DFT results

With r2SCAN+rVV10, we obtain for (cyclopentadienyl)tris(dimethylamido)hafnium adsorbed on a full inhibitor layer of benzotriazole (bound by benzotriazole → C6H5N3*; 1.9 per nm²), less one molecule per cell, on clean Ru(0001) surface (cell footprint 1.57 nm²) a shortest distance from the molecule's N to the surface's Ru of 2.20 angstrom, a shortest distance from the molecule's Hf to the surface's Ru of 2.97 angstrom, a h(Hf) of the precursor above the uppermost heavy atom of the unperturbed layer of 0.4 angstrom and a net QTAIM (Bader) charge of the adsorbed species of 0.03 e.